First-principles data

PBEsol run on NaLi3Be2S4 (Cm) finished: formation enthalpy = -1.17 eV atom⁻¹
LDA run on BaSrGe (barium strontium germanide) (F-43m, cubic) finished: formation enthalpy = -0.49 eV atom⁻¹
SevenNet-0 (machine-learned potential) run on KLaZr2O6 (potassium lanthanum zirconium oxide) (P4/mmm, tetragonal) finished: formation enthalpy = -3.17 eV atom⁻¹
r²SCAN run on intermetallic HfTa2Al4 (I4/mmm, tetragonal) finished: formation enthalpy = -0.36 eV atom⁻¹
r²SCAN run on Pb3Ga2O6 (lead gallium oxide) (I4/mmm, tetragonal) finished: formation enthalpy = -1.44 eV atom⁻¹
MACE-MPA-0 (machine-learned potential) run on intermetallic Ni4AgIn (Cmmm, orthorhombic) finished: formation enthalpy = 0.07 eV atom⁻¹
SOGGA run on W3Ta (R-3m) finished: formation enthalpy = -0.09 eV atom⁻¹
optB88-vdW run on Cs3AgAuCl2Br3 (I4mm, tetragonal) finished: formation enthalpy = -1.41 eV atom⁻¹
PET-MAD-S 1.6 (machine-learned potential) run on W3VC4 (tungsten vanadium carbide) (Amm2, orthorhombic) finished: formation enthalpy = -0.29 eV atom⁻¹
HSE06 run on Zn4SnSb (zinc tin antimonide) (P4/mmm, tetragonal) finished: formation enthalpy = 0.10 eV atom⁻¹
PBEsol run on In2Al3AsP4 (R3m, rhombohedral) finished: formation enthalpy = -0.39 eV atom⁻¹
optPBE-vdW run on Ba2CaPbSe4 (barium calcium lead selenide) (P2/m, monoclinic) finished: formation enthalpy = -1.75 eV atom⁻¹
MACE-MPA-0 (machine-learned potential) run on GeNi3Si2 (P4mm, tetragonal) finished: formation enthalpy = -0.22 eV atom⁻¹
LDA run on intermetallic ScMnFe3Co (R3m, rhombohedral) (remark: doubtful: it includes the strain energy of another functional's geometry) finished: formation enthalpy = 0.03 eV atom⁻¹
r2SCAN+rVV10 run on PbAt2 (P6_3mc, hexagonal) finished: formation enthalpy = -0.83 eV atom⁻¹
PET-MAD-S 1.6+D3(BJ) (machine-learned potential) run on SrPbF6 (strontium lead fluoride) (R-3m, rhombohedral) finished: formation enthalpy = -2.94 eV atom⁻¹
PET-OMAD-S (machine-learned potential) run on Al2NP (P-4m2) finished: formation enthalpy = -0.76 eV atom⁻¹
PBEsol run on intermetallic LaYPdZn (F-43m, cubic) finished: formation enthalpy = -0.50 eV atom⁻¹
PBEsol run on Cs2K2BeAs2 (cesium potassium beryllium arsenide) (R-3m, rhombohedral) finished: formation enthalpy = -0.39 eV atom⁻¹
LDA run on BeZnCdS2Se (P21) finished: formation enthalpy = -0.83 eV atom⁻¹
r²SCAN run on vacancy-ordered double perovskite Rb2WCl6 finished: formation enthalpy = -1.58 eV atom⁻¹ [experiment: formation enthalpy -1429 kJ/mol (single crystal, 298 K)]
HSE06 run on intermetallic Sc2Mn3Ir (R-3m, rhombohedral) (remark: doubtful: it relaxed to a cell whose proportions differ from the given one's by over 8%) finished: formation enthalpy = -0.28 eV atom⁻¹
r²SCAN run on NiMo3Se8 (R-3) (remark: doubtful) finished: formation enthalpy = -0.33 eV atom⁻¹
r2SCAN+rVV10 run on KNaAl2Si2 (potassium sodium aluminum silicide) (P4mm, tetragonal) (remark: doubtful: it includes the strain energy of another functional's geometry) finished: formation enthalpy = -0.14 eV atom⁻¹
PET-OMAD-S (machine-learned potential) run on MgAg2GeTe4 (I-42m, tetragonal) finished: formation enthalpy = -0.20 eV atom⁻¹
PET-OMAD-S (machine-learned potential) run on intermetallic TiMo7 (Cmmm, orthorhombic) finished: formation enthalpy = -0.08 eV atom⁻¹
HSE06+D3(BJ) run on HgGaI4 (mercury gallium iodide) (P-1, triclinic) finished: formation enthalpy = -0.80 eV atom⁻¹
PET-OMat-S (machine-learned potential) run on intermetallic SrMg2PtIn (I4mm, tetragonal) finished: formation enthalpy = -0.54 eV atom⁻¹
PBEsol+D3(BJ) run on Ba2Ga4SeS3Te4 (Pm) (remark: doubtful: it includes the strain energy of another functional's geometry) finished: formation enthalpy = -0.93 eV atom⁻¹
r²SCAN run on Y4AlGaSi4 (yttrium aluminum gallium silicide) (C2/m, monoclinic) finished: formation enthalpy = -0.78 eV atom⁻¹
HSE06 run on Ga2Al2N3P (Cmm2, orthorhombic) finished: formation enthalpy = -0.66 eV atom⁻¹
PET-OMAD-S (machine-learned potential) run on CdHf3N4 (cadmium hafnium nitride) (Pm-3m, cubic) finished: formation enthalpy = -1.33 eV atom⁻¹